RPBE//r2SCAN+rVV10 predicts that the reaction OH(surface) + 1/2 F2(g) → F(surface) + 1/2 O2(g) + 1/2 H2(g) on F-substituted OH/Si(111) (one OH atop each outermost Si, 5.2 OH per nm² replaced) (in-plane supercell area: 1.15 nm2) (remark: r2SCAN+rVV10 missed its lab check on metals) has a mean energy change of the reaction on going from zero to this coverage of -0.71 eV.

r2SCAN+rVV10 gives the Mo/o-HfO2/Mo stack in short circuit ((001)-oriented Pca2_1 film, (110)-oriented metal) (8 cation planes thick, bcc Mo strained to fit the film, abrupt single-domain model, polarization counted from cubic fluorite, with 1/2 O removed for each outermost cation at its top interface, polarized away from the top interface) (remark: not checked against measurements) an out-of-plane polarization ratio P_mid-film/P_bulk of 108 %.